Calculations on Cl substituting for W in an off-center position in tungsten disilicide (WSi$_2$) (I4/mmm) with PBEsol + defect scattering theory (remark: not checked against measurements; only the initial slope, as a whole at.% may add far less) yield a Δρ$_0$,avg/c in the dilute limit of 94.4 μΩ cm per at.%.
Calculations on η-MgZn2 (P63/mmc) (r2SCAN structure) with PBEsol + Boltzmann transport with a constant mean free path (remark: not checked against measurements) yield a relative resistivity change in a transverse magnetic field (orbital effect, averaged over three axes, B times mean free path of 100 T nm) of 4.5 %, a relative resistivity change in a transverse magnetic field (orbital effect, averaged over three axes, B times mean free path of 1000 T nm) of 110 %, a longitudinal orbital magnetoresistance Δρ/ρ at Bℓ = 100 T nm, averaged over three axes of 1.9 % and a longitudinal orbital magnetoresistance Δρ/ρ at Bℓ = 1000 T nm, averaged over three axes of 29 %.
Calculations on gaseous Mn(MeCp)(CO)3⁺ (doublet, cation of: tricarbonyl(methylcyclopentadienyl)manganese) with ωB97X-D3(BJ) yield a minimum Hirshfeld spin population on a single CO ligand of -0.01 and a highest integrated spin density on one carbonyl ligand (Hirshfeld partitioning) of 0.04.
Calculations on C on the Si site at the (101) twin boundary in MnP-type NiSi (1.01 nm² per solute atom) with RPBE (remark: not checked against measurements; the fracture surfaces are metastable) yield a Rice-Wang change in work of separation per solute atom, solute left in its as-cleaved position (negative if embrittling) of -0.65 eV.
With r2SCAN+rVV10 on rescaled r2SCAN geometries, we obtain for C bound to the Si vacancy in ruthenium monosilicide (RuSi) (Pm$\bar{3}$m) (remark: not checked against measurements) a base-10 logarithm of the number of vacancies per host atom needed to bind half of the carbon atoms at 100 °C of -13.0, a base-10 logarithm of the number of vacancies per host atom needed to bind half of the carbon atoms at 400 °C of -7.5 and a base-10 logarithm of the number of vacancies per host atom needed to bind half of the carbon atoms at 800 °C of -5.0.
With HSE06 (relaxed in HSE06) + transition-state theory with r2SCAN prefactors, we obtain for an O vacancy in amorphous InGaZnO4 of low density (4.75 g/cm³) (168-atom sample no. 7) (remark: a learned potential made the glass; not checked against measurements) a log10 of the defect diffusivity in cm²/s, charge +2, 100 °C of -25.1, a log10 of the defect diffusivity in cm²/s, charge +2, 200 °C of -20.4, a log10 of the defect diffusivity in cm²/s, charge +2, 300 °C of -17.4 and a log10 of the defect diffusivity in cm²/s, charge +2, 400 °C of -15.3.
With ωB97M-V//ωB97X-D3(BJ), we obtain for gaseous NiCl (name: nickel monochloride) (remark: an electronic state is unsure; not a one-electron transition, so may not be a spectrum's first strong band) a Ni 3d contribution to the orbital from which the electron is removed in vertical ionisation of 68 %, a Cl 3p contribution to the orbital from which the electron is removed in vertical ionisation of 31 % and a r$_{rms}$ of the orbital vacated on vertical ionisation of 1.3 Å.
Calculations on the Au$_{Si}$-Te$_{Si}$ associate in silicon (Si) (total magnetic moment 1 μB for q = 0 and 0 μB for q = -1) with HISS (remark: such values missed their lab check) yield a vertical luminescence energy for conduction-band electron capture, initial defect charge 0 of 0.15 eV, a vertical absorption energy for exciting an electron from the defect at charge -1 to the conduction band of 0.47 eV, a vertical emission energy for radiative hole capture at charge state -1 of 0.95 eV and a Franck-Condon photoionization energy for hole release from charge 0 of 1.27 eV.